With PBE0, we obtain for KF2 [I4/mcm] a mean atomic volume of 17.1 Å³/atom.